formula	theory	remark	result
a-Ge-Si-La-Te-O (cation ratio Ge:Si:La:Te = 57:14:10:19)	r²SCAN	a learned potential made the glass	DC dielectric constant 9.89
amorphous Ge8As19Te21.9Se51.1 (at.%)	a learned potential	-	mass per unit volume 4.540 g/cm3; number density 30.95 atoms/nm³; mean coordination number ⟨r⟩ 2.375
W50Y50 glass	r²SCAN	a learned potential made the glass	density (d) 9.442 g/cm3; mean coordination 12.2; average bond length 3.213 Å; energy of formation from the elements 0.391 eV per atom
amorphous (Al2O3)0.82(Ta2O5)0.18	r²SCAN+rVV10	a learned potential made the glass	density (d) 4.552 g/cm3; modulus of elasticity 148 GPa; average number of nearest neighbors per cation 4.83; average bond length 1.848 Å; energy of formation from the elements -3.17 eV per atom
amorphous ZnO–In2O3–SnO2 (82 mol% ZnO, 9.3 mol% In2O3, 8.7 mol% SnO2)	r²SCAN+rVV10	a learned potential made the glass	density (d) 5.994 g/cm3; modulus of elasticity 96.9 GPa; average number of nearest neighbors per cation 4.58; average bond length 2.031 Å; energy of formation from the elements -1.61 eV per atom
amorphous HfO2–ZrO2–SiO2 (68 mol% HfO2, 19 mol% ZrO2, 13 mol% SiO2)	r²SCAN+rVV10	a learned potential made the glass	density (d) 7.827 g/cm3; modulus of elasticity 138 GPa; average number of nearest neighbors per cation 6.16; average bond length 2.074 Å; energy of formation from the elements -3.60 eV per atom
amorphous Sn14As5Te9Se72 (at.%)	r²SCAN+rVV10	a learned potential made the glass	density (d) 4.659 g/cm3; modulus of elasticity 14.8 GPa; mean coordination 2.37; average bond length 2.509 Å; energy of formation from the elements -0.0766 eV per atom
a-Ti-Pb-Nb-Ta-O (cation ratio Ti:Pb:Nb:Ta = 38:27:20:15)	r²SCAN	a learned potential made the glass	DC dielectric constant 26.7
amorphous (Al2O3)0.661(Ta2O5)0.125(TiO2)0.214	r²SCAN	a learned potential made the glass	DC dielectric constant 11.2
amorphous B57N27Si16 (density 2.698 g/cm³)	r²SCAN+rVV10	a learned potential made the glass	modulus of elasticity 291 GPa; mean coordination 4.27; average bond length 1.744 Å; energy of formation from the elements -0.313 eV per atom; p 2.9 GPa
amorphous (GeO2)0.913(Al2O3)0.087	r²SCAN	a learned potential made the glass	DC dielectric constant 6.30
amorphous Al0.42Si0.38Hf0.2O1.42N0.25	r²SCAN	a learned potential made the glass	DC dielectric constant 8.91
amorphous (Ta2O5)0.639(SiO2)0.361	r²SCAN	a learned potential made the glass	DC dielectric constant 14.6
amorphous B43Si30H27 (density 1.561 g/cm³)	r²SCAN+rVV10	a learned potential made the glass	modulus of elasticity 54.7 GPa; mean coordination 5.16; average bond length 1.977 Å; energy of formation from the elements 0.124 eV per atom; p -1.6 GPa
Co37Fe30B28C5 glass (at.%)	r²SCAN	a learned potential made the glass	density (d) 7.538 g/cm3; mean coordination 11.6; average bond length 2.360 Å; energy of formation from the elements 0.0319 eV per atom
amorphous Co39Fe36B25	r²SCAN	a learned potential made the glass	density (d) 7.715 g/cm3; mean coordination 12.0; average bond length 2.413 Å; energy of formation from the elements -0.0135 eV per atom
amorphous Si57Al23Ti20 oxide	r²SCAN	a learned potential made the glass	DC dielectric constant 6.48
amorphous Si57Al24La19 oxynitride with 6% N	r²SCAN+rVV10	a learned potential made the glass	density (d) 3.345 g/cm3; modulus of elasticity 77.4 GPa; average number of nearest neighbors per cation 4.58; average bond length 1.918 Å; energy of formation from the elements -3.05 eV per atom
amorphous Ge30Sb22Te34.6S13.4 (at.%)	a learned potential	-	mass per unit volume 5.271 g/cm3; number density 32.73 atoms/nm³; mean coordination number ⟨r⟩ 3.038
amorphous Si0.65B0.2Mg0.15O1.03N0.48	r²SCAN	a learned potential made the glass	DC dielectric constant 6.03
amorphous Si80Ca20 oxide	r²SCAN with HSE06's shift	a learned potential made the glass	calculated Tauc gap 6.84 eV; index of refraction at 633 nm 1.528
amorphous (HfO2)0.85(PbO)0.15	r²SCAN with HSE06's shift	a learned potential made the glass	calculated Tauc gap 4.46 eV; index of refraction at 633 nm 2.132
amorphous (B2O3)0.317(SiO2)0.561(P2O5)0.122	r²SCAN+rVV10	a learned potential made the glass	density (d) 2.129 g/cm3; modulus of elasticity 41.1 GPa; average number of nearest neighbors per cation 3.62; average bond length 1.511 Å; energy of formation from the elements -2.64 eV per atom
amorphous Ge32Se68 (at.%)	r²SCAN	a learned potential made the glass	DC dielectric constant 8.47